{"compound": "ordered AlSb0.125As0.875", "space_group": "F-43m", "system": "Si interstitial, chemically ordered alloy", "method": "DD-RSH-CAM", "shortest Si–Al bond length, q = +2 [Å]": 2.64, "shortest Si–As bond length, q = 0 [Å]": 2.51}